Computed values

formula, symmetry, method, density of states within about 0.4 eV of the Fermi energy [states/eV per atom]
Hf5Te4, I4/m, SOGGA, 0.535